Calculated properties

TiCrAs (space group P-62m)
functional: r2SCAN+rVV10
calculated density: 6.56 g/cc
cohesive energy: 4.55 eV atom⁻¹
Fermi-level density of states: 0.614 per eV per atom

Li3AgF5 (space group R-3c)
functional: r2SCAN
net spin moment: 0.00 μB/atom